First-principles data

Q: What does ωB97M(2)//PBE0-D3(BJ) give for the gas-phase reaction GeH3(OiPr) → GeH2 + iPrOH (remark: not checked against measurements)?
A: The reaction enthalpy at 298 K is 176.0 kJ/mol.

Q: What does r2SCAN give for Fe_Zn at the (11-20) prismatic stacking fault in ZnO [P63mc, No. 186] (R = 1/2[1-101], q = +1) (remark: not checked against measurements)?
A: The segregation energy (on the site nearest the fault plane, negative if bound) is 0.003 eV and the segregation energy (on the lowest site near the fault, negative if bound) is -0.077 eV.

Task: estimate the HSE06 result for interstitial chlorine in 4H-SiC [P63mc, No. 186] (remark: a lower state may be missing; a charge may not be stable; this method missed its lab check on levels).
Answer: emission width at 300 K (hole capture at charge -1) 0.45 eV

Q: What does r2SCAN+rVV10//rev-vdW-DF2 give for Ti(CH3)2Cp2 adsorbed on Si-terminated C54-TiSi2(111) precovered with 17.6 Ti per nm² (cell cross-section 1.82 nm^2) (remark: the same calculation in rev-vdW-DF2 missed its lab check on clean surfaces; the program warned about an electronic state; it may split as it lands)?
A: The adsorption energy (negative if bound) is -3.06 eV.

Task: estimate the PBE0-D3(BJ)//ωB97X-D3(BJ) result for the gas-phase dissociation PhNMe2 → C8H10N (SMILES [CH2]N(C)c1ccccc1) + H (parent molecule: N,N-dimethylaniline) (remark: not checked against measurements).
Answer: bond dissociation energy at 0 K 3.67 eV

Task: estimate the HISS result for oxygen interstitial defect in amorphous In-Ga-Zn oxide of metal composition In:Ga:Zn = 4:1:1 (site hosting a peroxo group at defect charge 0, one O having In neighbors at 2.12 and 2.29 Å, its partner Ga at 2.07 Å and In at 2.17 and 2.49 Å) (remark: a learned potential made the glass; not checked against measurements, and a related check on crystals missed; one site in one model; includes a lasting rearrangement of the glass).
Answer: transition level below conduction band (0/-2) 1.39 eV and transition level above valence band (0/-2) 1.71 eV

Q: What does PBEsol give for HfO2:(Al,F) in the polar Pca2₁ phase, 6.25% cation-site Al and 3.12% anion-site F (zero external stress, single Hf30Al2O62F2 SQS cell, concerted ferroelectric switching via tetragonal geometry) (remark: not checked against measurements; the tetragonal structure is distorted)?
A: The switching barrier is 67.8 meV per formula unit, the energy of the reversed state relative to the start, with the dopants left in place is 23.0 meV per formula unit and the spontaneous polarization (half the charge switched along c) is 47.9 μC/cm².

Task: estimate the LDA result for vacancy-compensated Y-doped Pca2₁ Hf0.5Zr0.5O2, Y on 12.5% of cation sites and vacancies on 3.12% of O sites ((001) film, in-plane biaxial strain 0%, a single quasi-random Hf14Zr14Y4O62 configuration) (remark: not checked against measurements).
Answer: calculated band gap (counting any defect levels) 3.75 eV

Task: estimate the rev-vdW-DF2 result for CH3NHC adsorbed on Mo(110).
Answer: shortest bond from adsorbate C to surface Mo 2.04 Å, shortest bond from adsorbate N to surface Mo 2.31 Å, longest C-N bond length within the adsorbate 1.47 Å, N-H bond length within the adsorbate 1.02 Å and C-H bond length within the adsorbate 1.10 Å

Task: estimate the rev-vdW-DF2//r2SCAN+rVV10 result for the reaction Mo(CO)6 → MoC6O6(NH2)* (in which the surface's Si-N bond parts, with what it took from the surface in brackets) at a full inhibitor layer of acetic acid (bound by AcOH + NH2* → C2H3O2* + NH3; 4.3 per nm²) on amorphous Si3N4 with 4.3×10¹⁴ cm⁻² NH2 and 4.3×10¹⁴ cm⁻² NH (simulation cell cross-section 1.16 nm²) (remark: not checked against measurements; its edge-sharing tetrahedra may be unusually reactive; one patch of a glass that a learned potential made; the slab has a lower form).
Answer: transition-state energy (relative to the separated reactants) 1.21 eV, activation barrier (from the adsorbed state) 1.71 eV, shift of the transition-state energy by the inhibitor (inhibited less uninhibited surface, each at its best site) 0.17 eV and reaction energy (from the separated reactants to the adsorbed products) -0.32 eV

Task: estimate the PBEsol result for monoclinic (P21/c) Hf0.5Zr0.5O2 with Mg on 3.12% of the cation sites and compensating vacancies on 1.56% of the O sites (clamped to the polar phase's (001) plane at +2% biaxial strain, in its own lowest orientation, one quasi-random Zr16Hf15MgO63 cell) (remark: not checked against measurements).
Answer: mean static permittivity (at fixed strain) 19.0, static permittivity normal to the film (at fixed strain, with its long axis in the film's plane and its twofold axis in the film's plane) 21.5, mean optical permittivity 5.04, lowest principal static permittivity (at fixed strain) 16.1, middle principal static permittivity (at fixed strain) 19.4 and highest principal static permittivity (at fixed strain) 21.6

Q: What does r2SCAN+rVV10 give for an Al atom (bonded to C and Cl, and to 3 Rh of the surface) of intact adsorbed AlMe2Cl on pristine rhodium (111) substrate (at a coverage of 1.01/nm²) (remark: partly dissociated, with a bond stretched by over 18%; at best metastable, as a reacted form is lower)?
A: The bond length Al-C is 1.95 Å, the bond length Al-Cl is 2.28 Å, the shortest bond length Al-Rh (to the surface) is 2.46 Å, the longest bond length Al-Rh (to the surface) is 2.81 Å and the height above the adsorbate-free surface's top heavy atom is 2.1 Å.

Task: estimate the ωB97M-V//ωB97X-D3(BJ) result for the product complex of the gas-phase ligand exchange Ni(CH2CHCH2)Cp + Si2H6 → NiHCp + CH2CHCH2SiH2SiH3 (in the singlet electronic state) (remark: not checked against measurements).
Answer: enthalpy at 298 K relative to the separated reactants -47.8 kJ/mol

Q: What does r2SCAN ΔSCF on HSE06 geometries give for a Si atom (bonded to 4 C at 1.85 to 1.88 Å; 1.8 Å from the defect's centre; 1.4 Å into the 4H-SiC from the interface at the C face (000-1) of 4H-SiC) at a C dangling bond (backed by three Si) (charge 0; spin moment 1 μB; 1.0 Å into the 4H-SiC from the interface at the C face (000-1) of 4H-SiC) in a stack of atomistic model 2 of SiO2 on the basal planes of 4H-SiC (remark: atoms' shifts narrowly missed their lab check; one small model of the interface; the mean of any spin-split line; the frozen core made Si's shifts 12% too large in test molecules)?
A: The core-level Si 2p binding-energy shift (relative to the same atom without the defect) is -0.07 eV.

Task: estimate the LDA result for the tetragonal (P42/nmc) phase of ZrO2 doped with Sb on 12.5% of cation sites, with 3.12% of the O sites vacant for charge compensation (zero external stress, random alloy modelled by one Zr28Sb4O62 SQS) (remark: not checked against measurements; the tetragonal cell is distorted, and is tetragonal only on average).
Answer: calculated band gap (counting any defect levels) 2.69 eV

Task: estimate the ωB97M-V without VV10//ωB97X-D3(BJ) result for gaseous SbH2(OMe) (name: dihydrido(methoxo)antimony) (remark: not checked against measurements).
Answer: mean static electronic polarizability 8.94 Å³

Task: estimate the PBEsol on HSE06 geometries result for a missing zinc atom neighboring a tungsten substitutional on indium in InGaZnO4 [P2/m, No. 10] (Ga and Zn ordered in rows, charge +2, spin 1/2, on the In site with 6 O at a mean 2.19 Å, about C1 symmetry, nucleus: Ga with 5 O at 1.87 to 2.18 Å, 1.87 Å from the atom with the most spin) (remark: not fully relaxed; the isotropic part lacks core polarization).
Answer: isotropic ⁶⁹Ga hyperfine coupling a -90.0 MHz and axial ⁶⁹Ga hyperfine coupling b (A∥ = a + 2b) -0.47 MHz

Q: What does RPBE-D3//r2SCAN+rVV10 give for trisilylamine adsorbed on Si(100)-(2×1), with one H on each dimer atom (0.85 intact molecules per nm²) (remark: not checked against measurements)?
A: The adsorption energy (negative if bound) is -0.40 eV.

Q: What does PBE0-D3(BJ)//ωB97X-D3(BJ) give for gaseous Al(SH)3 (name: tris(sulfanyl)aluminium) (remark: not checked against measurements)?
A: The vertical ionization energy is 9.63 eV, the adiabatic ionization energy is 9.28 eV, the adiabatic electron affinity is 0.91 eV and the anion vertical detachment energy is 2.07 eV.

Task: estimate the r2SCAN result for hydrogen interstitial defect in amorphous In-Ga-Zn oxide of metal composition In:Ga:Zn = 2:2:1 (-1 charge state, OH with O bonded to Ga (2.01 Å) and In×2 (2.21/2.46 Å), d(H···O) = 2.1 Å to the next O) (remark: a learned potential made the glass; this method's wavenumbers just missed their lab check).
Answer: harmonic O-H stretch wavenumber 3613 cm-1, O-H bond length 0.971 Å and Bader charge of H 0.60 e

Q: What does optB88-vdW//rev-vdW-DF2 give for the reaction Mo(N(CH3)2)4* → Mo(CH3NCH2)(N(CH3)2)3* + H* on Si-terminated tetragonal MoSi2(112) (remark: the same calculation in rev-vdW-DF2 missed its lab check)?
A: The activation barrier from the adsorbed reactant is 1.31 eV and the energy of the transition state relative to the gas-phase reactant is -0.54 eV.

Task: estimate the scalar-relativistic Hartree-Fock result for an isolated pair of neutral N and Re atoms (lowest electronic state found, head-on collision, by centre-of-mass energy) (remark: not checked against measurements; lacks spin-orbit coupling, which matters here).
Answer: distance of closest approach (at 3 eV) 1.393 Å, distance of closest approach (at 10 eV) 1.242 Å, distance of closest approach (at 30 eV) 1.068 Å and distance of closest approach (at 100 eV) 0.858 Å

Q: What does RPBE//r2SCAN+rVV10 give for the etch step (*O)SiF3 + NH3(g) → *OH + SiF3(NH2)(g) (NH3 breaking the last Si-O back bond; once the site has reacted with 1 HF) on geminal-silanol-terminated α-quartz SiO2(0001) (9.7 OH nm⁻²) (supercell cross-section 1.44 nm²) (remark: not checked against measurements; a better way to the gas may need less)?
A: The desorption energy of the gaseous product is 0.23 eV.

Q: What does transition-state theory on ωB97M-V//r2SCAN+rVV10 give for the reaction [C6H6N]* + Ru(tmm)(CO)3 → [C6H6N]Ru(tmm)(CO)2* + CO (Ru(tmm)(CO)3 = tricarbonyl(trimethylenemethane)ruthenium) at a full inhibitor layer of aniline (bound by aniline + OH* → C6H6N* + H2O; 4.2 per nm²) on amorphous HfO2 with 6.7×10¹⁴ OH/cm² (cell footprint 1.19 nm², gas pressure set to 10 Pa) (remark: not checked against measurements; from a constrained structure, not a true saddle; one patch of a glass that a learned potential made; the final products' energy is unknown; with estimated vibrations)?
A: The log10 of the net rate per site in s⁻¹, ignoring competing reactions (150 °C) is -45.2, the log10 of the net rate per site in s⁻¹, ignoring competing reactions (250 °C) is -36.6 and the log10 of the net rate per site in s⁻¹, ignoring competing reactions (350 °C) is -30.8.

Task: estimate the RPBE//rev-vdW-DF2 result for the reaction C2* → 2 C* on Al-terminated θ-CuAl2(001) (remark: the saddle has no imaginary mode on a rigid slab).
Answer: activation barrier from the adsorbed reactant 2.04 eV

Task: estimate the PBEsol result for Be-alloyed rock-salt MgO containing 4 Be in place of Mg per 16 formula units (one quasi-random cell, (001) film at +1% biaxial strain, space group P1, pseudocubic axes a ≤ b, single domain at 0 K and fixed strain) (remark: the same calculation in r2SCAN+rVV10 missed its lab check; r2SCAN+rVV10 misses the rise in permittivity seen in real (Be,Mg)O films).
Answer: mean static permittivity 10.4, static permittivity normal to the film 9.82, static permittivity along a 10.5, static permittivity along b 10.9 and static permittivity along c 9.86

Task: estimate the binary-encounter-Bethe (BEB) theory on Hartree-Fock orbitals with an ωB97M-V threshold result for gaseous AlFBr2 (name: dibromofluoroaluminium) (remark: not checked against measurements).
Answer: total electron-impact ionization cross section at 100 eV 10.1 Å², total electron-impact ionization cross section at 200 eV 7.84 Å², total electron-impact ionization cross section at 500 eV 4.54 Å² and total electron-impact ionization cross section at 1000 eV 2.74 Å²

Q: What does ωB97M-V with measured sublimation enthalpies and rev-vdW-DF2's formation energy of the solid give for the reaction Pt(CH2CHCH2)2(g) + SiH2I2(g) → PtSi(s) + 2 CH3CHCH2(g) + I2(g) (remark: this method missed its lab check)?
A: The reaction enthalpy at 298 K is -2.31 eV.

Q: What does r2SCAN+rVV10 give for the reaction MoOF4 → MoF4* + O* on clean (110) surface of tungsten (simulation cell cross-section 1.13 nm²) (remark: not checked against measurements; a structure isn't fully relaxed)?
A: The reaction energy (from the separated reactants to the adsorbed products) is -5.11 eV.

Task: estimate the HSE06 + Boltzmann transport with a constant mean free path result for La3Pt2 [R-3, No. 148] (r2SCAN lattice parameters and atomic positions) (remark: the same calculation in r2SCAN missed its lab check; the mean Hall coefficient's sign depends on the scattering that is assumed).
Answer: apparent carrier density from the size of the mean Hall coefficient at 295 K 1.90 ×10²² cm⁻³ and Hall mobility at 295 K per nm of mean free path 1.14 cm²/(V s)

Task: estimate the HSE06-D3(BJ)//r2SCAN+rVV10 result for a neutral P atom on Si's site in H-covered Si(110) (1.25 nm² cell) (remark: r2SCAN+rVV10 missed its lab check; its electronic state is in doubt).
Answer: segregation energy from the sixth atomic layer to the top atomic layer (negative if favourable) 0.15 eV, segregation energy from the sixth atomic layer to the second atomic layer (negative if favourable) 0.05 eV, segregation energy from the sixth atomic layer to the third atomic layer (negative if favourable) 0.02 eV, segregation energy from the sixth atomic layer to the fourth atomic layer (negative if favourable) -0.01 eV and segregation energy from the sixth atomic layer to the top atomic layer, with that site's H gone to the gas as ½ H2 (negative if favourable) -0.91 eV

Q: What does optB88-vdW//rev-vdW-DF2 give for the reaction Ru(acac)2(CO)2* → Ru(acac)2(CO)* + CO* on Ru(0001) precovered with 7.5 H per nm² (1.59 nm² cell, acac: acetylacetonate) (remark: the same calculation in rev-vdW-DF2 missed its lab check on clean surfaces' barriers)?
A: The activation barrier from the adsorbed reactant is 0.18 eV and the energy of the transition state less that on the clean surface, both relative to the gas is 0.36 eV.